First-principles data

| compound | space group | system | theory | remark | result |
|---|---|---|---|---|---|
| low-cristobalite SiO$_2$(101) with 4.9 single silanol groups per square nanometre | - | reaction O-BMe2* + O3 → O-BMe(OOOMe)* (oxidant's insertion; following O-H* + BMe3 → O-BMe2* + CH4; the grafted B is bonded to one O of the surface), 1.63 nm² cell | RPBE//r2SCAN+rVV10 | not checked against measurements | adsorption energy before reaction (negative if bound) 0.18 eV; reaction energy (from the separated reactants to the product, at the best site found) -2.51 eV |
| interstitial H atom close to the interface between SiO$_2$ and 4H-SiC(11$\bar{2}$0) | - | 1.5 Å into the 4H-SiC from interface 1, bonded to 1 C + 1 Si at charge +1, bonded to 2 Si at charge -1 | r²SCAN | one site in one model; shallow levels aren't counted | stable charge with the Fermi level at the VBM of 4H-SiC 1 e; stable charge with the Fermi level at the CBM of 4H-SiC -1 e |
| the gas-phase oxygen transfer Cu(hfac) + N2O → CuO(hfac) + N2 | - | hfac: hexafluoroacetylacetonate | ωB97X-D3(BJ) | - | Hirshfeld charge on the Cu in the first reactant 0.47 e; N-O distance (reacting bond in the second reactant) 1.18 Å; N-O Mayer bond order (reacting bond in the second reactant) 1.74; Hirshfeld charge on the N at the reaction site in the second reactant 0.22 e |
| a shorted capacitor of wurtzite Al0.67Sc0.33N (0001) between Ti-ended TiN(111) electrodes | - | 8 cation planes thick, ordered alloy with zigzag chains of the rarer cation, rock-salt TiN strained to fit the film, single domain, with 1/3 F added for each outermost cation at its top interface, polarized away from the top interface | r2SCAN+rVV10 | the same calculation in HSE06 missed its lab check; the electrode is strained by up to 5.6%; an interface reacted; a band edge is near the Fermi level in r2SCAN+rVV10, so carriers may spill into the film | electron barrier (interface that the polarization points away from) 0.30 eV; electron barrier (interface that the polarization points toward) 1.79 eV; hole barrier (interface that the polarization points away from) 3.00 eV; hole barrier (interface that the polarization points toward) 1.51 eV |
| second transition state in the aqueous oxidation of the Si-Si bond of SiH(SiH3)(OH)-SiH3 (a cluster model of silicon) by H2O2 with NH3 | - | 3 further explicit waters, etchant at 1 mol/L, its parts already together, multistep oxidation; at this point: Si-O forms, Si-Si breaks, O-O breaks and H transfer | B3LYP-D4/C-PCM | - | Si-Si distance (bond to the leaving group) 2.476 Å; magnitude of the imaginary frequency 276 cm-1 |
| elemental silicon (Si) | - | pair made of a S substitutional and a Sn substitutional, in its lowest form at each charge | r²SCAN | - | transition level above valence band (+1/0) 0.63 eV; pressure coefficient of the transition level's height above the valence band (+1/0) -9 meV/GPa; pressure coefficient of the transition level's depth below the conduction band (+1/0) -8 meV/GPa |
| otherwise H-terminated diamond(111) | - | reaction CH3* + H* → CH4(g) (recombinative desorption) at two neighbouring top atoms (C-CH3 and C-H), 0.88 nm² cell | rev-vdW-DF2//r2SCAN+rVV10 | r2SCAN+rVV10 missed its lab check on barriers; a spin crossing wasn't calculated | activation barrier 3.74 eV |
| orthorhombic strontium bismuth tantalum oxide | #36 | Cd dopant on a Ta site, with the pure elements as reservoirs | HSE06 | a hybrid suits this metal reservoir poorly; not checked against measurements | formation energy with Fermi level in mid gap 9.48 eV; most stable charge with Fermi level in mid gap -3 e; formation energy with Fermi level at valence band top (charge +2) 10.21 eV; formation energy with Fermi level at valence band top (charge +1) 10.69 eV; formation energy with Fermi level at valence band top (charge 0) 11.21 eV; formation energy with Fermi level at valence band top (charge -3) 15.12 eV |
| bixbyite In2O3 | Ia-3 | Ga on In's site next to Mg on In's site, charge 0, spin 1/2, on the In site with 6 O at a mean 2.18 Å and the In site with 6 O at a mean 2.19 Å, about C1 symmetry, nucleus: In with 6 O at 2.11 to 2.33 Å, 2.33 Å from the atom with the most spin | PBEsol on HSE06 geometries | a lower, rearranged state exists; the isotropic part lacks core polarization | isotropic ¹¹⁵In hyperfine coupling a -56.4 MHz; axial ¹¹⁵In hyperfine coupling b (A∥ = a + 2b) -2.14 MHz |
| ZnO (space group P63mc) doped with 2.6×10²¹ cm⁻³ Mo (6.25% of the Zn sublattice) | - | periodic array of neutral dopants, at the undoped r2SCAN lattice, site symmetry m, no spin-orbit coupling | HSE06 on r2SCAN geometries | not checked against measurements; another form is close in energy, and other methods may prefer it | mean energy of the second-lowest minority-spin Mo d level in the conduction band (above the valence band edge) 5.87 eV; bottom of the second-lowest minority-spin Mo d level in the conduction band (above the valence band edge) 5.23 eV; top of the second-lowest minority-spin Mo d level in the conduction band (above the valence band edge) 7.46 eV; filling of the second-lowest minority-spin Mo d level in the conduction band 0.0 %; share on Mo of the second-lowest minority-spin Mo d level in the conduction band 61 % |
| β-Ga$_2$O$_3$ (C2/m) containing Ce_Ga defects at 6.3×10²⁰ cm⁻³ (1.67% of all Ga sites) | - | periodic array of neutral dopants, site beside 6 O, at the undoped r2SCAN lattice, no spin-orbit coupling | LAK on r2SCAN geometries | not checked against measurements; dopant states pin the Fermi level, so the carrier count is an estimate | magnetic moment per dopant 0.83 μB; magnetic moment on Ce 0.85 μB; magnetic moment on Ce's neighbors -0.04 μB |
| monoclinic hafnium dioxide | - | pair made of a La dopant on a Hf site and a La dopant on a Hf site, charge -1, spin 1/2, about C1 symmetry, nucleus: La with 7 O at 2.20 to 2.54 Å, part of the defect, 2.54 Å from the atom with the most spin | PBEsol on HSE06 geometries | this charge is never the stable one | net spin on the atom (in its Voronoi cell) 0.005 electrons |
| amorphous TiO2 | - | reaction Ti-O + H2S → Ti-SH + H-O of one molecule with one Ti-O bond, lowest found in a search over such bonds | PBE0-D3(BJ) on r2SCAN+rVV10 geometries | the same calculation in r2SCAN+rVV10 missed its lab check on reaction energies; a learned potential made the glass; the search is unsure in glasses with a metal; the attacked bond doesn't fully break; includes a lasting rearrangement of the glass | reaction energy (from the free gas and the empty glass, negative if favourable) -0.25 eV |
| moly disilicide (MoSi$_2$) | #139 | B interstitial migration, in the fastest direction, along [001] | RPBE + harmonic transition-state theory on rescaled r2SCAN geometries and vibrations | not checked against measurements; most of the impurity would be trapped at vacancies, so a measured diffusivity would be lower | log10 of the diffusivity in m²/s (100 °C) -33.3; log10 of the diffusivity in m²/s (400 °C) -21.1; log10 of the diffusivity in m²/s (800 °C) -15.5; activation energy of diffusion (Arrhenius slope at 400 °C) 2.03 eV; log10 of the diffusion prefactor D0 in m²/s (400 °C) -6.0 |
| entrance complex for the ScBr$_2$ + GeH$_3$Br abstraction channel of the gas-phase ScBr$_3$ + GeH$_3$ reaction | - | doublet | ωB97M-V//ωB97X-D3(BJ) | not checked against measurements | enthalpy at 298 K relative to the separated reactants -46.2 kJ/mol |
| Zn$_2$SnO$_4$ (P$_{4122}$), with 6.25% of O replaced by Cl (3.1 × 10^21 cm^-3) | - | periodic array of neutral dopants, site beside 3 Zn and 1 Sn, at the undoped r2SCAN lattice, no spin-orbit coupling | r²SCAN | the same calculation in HSE06 missed its lab check | calculated change in the band gap (undoped host with as many electrons in jellium) -0.042 eV; rise of the absorption edge (undoped host with as many electrons in jellium) 1.892 eV; optical effective mass (undoped host with as many electrons in jellium) 0.585 m_e; unscreened plasma energy (undoped host with as many electrons in jellium) 2.70 eV |
| In substituting for one Si atom at a depth of 5.0 Å in Ni/Si-terminated NiSi(010) | - | axes b < a < c | r2SCAN+rVV10 on rescaled rev-vdW-DF2 geometries | the same calculation in rev-vdW-DF2 missed its lab check on pure metals | substitution energy (In taken from gaseous InH3 minus 3/2 H2, Si returned to solid Si) -0.64 eV |
| ruthenium monosilicide (RuSi) | #221 | bound I–vacancy pair, with the vacancy on the Si site, | r²SCAN | not checked against measurements; the small cell strains the interstitial, raising its energy | log10 of the vacancies per host atom needed to trap half of the I (100 °C) -82.8; log10 of the vacancies per host atom needed to trap half of the I (400 °C) -45.4; log10 of the vacancies per host atom needed to trap half of the I (800 °C) -28.0 |
| gallium mononitride (GaN) | - | pair made of a Fe dopant on a Ga site and a Mg dopant on a Ga site, charge 0, spin 2, about Cs symmetry, nucleus: Mg with 4 N at 2.02 to 2.14 Å, part of the defect, 3.15 Å from the atom with the most spin | r2SCAN on HSE06 geometries | - | quadrupole coupling eQVzz/h of ²⁵Mg 8.33 MHz; net spin on the atom (in its Voronoi cell) 0.002 electrons |
| zircon-type ZrSiO$_4$ | - | pair made of a F dopant on an O site and a N dopant on an O site, charge -1, spin 1/2, about Cs symmetry, nucleus: Zr with 7 O at 2.15 to 2.32 Å and 1 F at 2.26 Å, with the most spin | DD-PBE0 on HSE06 geometries | not checked against measurements; this charge is never the stable one | quadrupole coupling eQVzz/h of ⁹¹Zr -49.2 MHz |
| ferroelectric Pca2_1 ZrO$_2$(001) film sandwiched between Mo(110) electrodes under short-circuit conditions | - | 8 cation planes thick, bcc Mo strained to fit the film, abrupt single-domain model, polarization counted from cubic fluorite, with 1/2 O removed and 1/2 N added for each outermost cation at its top interface, polarized toward the top interface | r2SCAN+rVV10 | not checked against measurements | out-of-plane electric field in the film (negative if it opposes the polarization) -4.1 MV/cm |
| amorphous In-Ga-Zn oxide (In:Ga:Zn = 2:1:3) | - | Zn atom (bonded to 4 O; 3.74 Å from the defect) at interstitial H (charge +1; as a hydroxyl; nearest metals Zn at 2.4 Å, Zn at 2.5 Å, Zn at 2.6 Å, Ga at 2.9 Å and Zn at 3.2 Å) | HSE06 on r2SCAN geometries | such values missed their lab check; a learned potential made the glass; includes a lasting rearrangement of the glass | quadrupole coupling C_Q of ⁶⁷Zn -23.6 MHz |
| a-SiOC (9 at.% C, H-free, Si$_{42}$C$_{10}$O$_{64}$ supercell) | - | one NO molecule, at one cell's bottleneck, in a ring of 8 Si, 1 C and 7 O atoms, centred 2.29 Å from the nearest atom of the undisturbed glass, closest contact O to O 2.50 Å | r2SCAN+rVV10 | not checked against measurements; the glass is a bond-switching model; the search can miss sites where the gas takes an electron or reacts; the barrier is only a lower bound for its path | barrier to permeation (highest point of the easiest path through the glass, relative to the free gas) 0.42 eV; barrier to diffusion (highest point of the easiest path through the glass, relative to the lowest site) 0.80 eV; zero-point correction to the barrier to permeation 0.05 eV |
| InAl$_7$N$_8$ | #8 | vanadium dopant on an Al site, an ordered alloy, on the 4b site with 4 N neighbours at a mean 1.90 Å | HSE06 | this method missed its lab check | highest stable charge 2 e; lowest stable charge -1 e |